{"formula": "Hf2MnRu", "sg": "Fm-3m", "xc": "r2SCAN", "reflectivity at 450 nm [%]": 51, "reflectivity at 550 nm [%]": 49, "reflectivity at 633 nm [%]": 47, "reflectivity at 650 nm [%]": 47}
{"formula": "AlZr2", "sg": "I4/mcm", "xc": "r2SCAN", "reflectivity at 450 nm [%]": 51, "reflectivity at 550 nm [%]": 55, "reflectivity at 633 nm [%]": 51, "reflectivity at 650 nm [%]": 50}